Compound, Space group, Case, Theory, Theoretical band gap E_g [eV], measured
Al2 Ga1 Sb3, "P3m1, No. 156", "(11-20) surface plane, 4.4 Å thick", HSE06@PBE, 1.9, -
MgZnO2, P4/mmm, "(110) surface, 6.3 Å film", PBE, 1.3, "Mg0.5Zn0.5O (alloy): band gap 4.5 eV (film, metastable solid solution)"